Calculated properties

Calculations on calcium difluoride (Fm$\bar{3}$m) (CaF2-type, under uniaxial tensile stress along [110]) with r2SCAN meta-GGA yield an interatomic distance of the most elongated Ca-F neighbor pair at 0% strain in tension of 2.353 Å, an interatomic distance of the most elongated Ca-F neighbor pair at 1% strain in tension of 2.365 Å, an interatomic distance of the most elongated Ca-F neighbor pair at 2.5% strain in tension of 2.383 Å, an interatomic distance of the most elongated Ca-F neighbor pair at 5% strain in tension of 2.416 Å, an interatomic distance of the most elongated Ca-F neighbor pair at 7.5% strain in tension of 2.451 Å and an interatomic distance of the most elongated Ca-F neighbor pair at 10% strain in tension of 2.488 Å.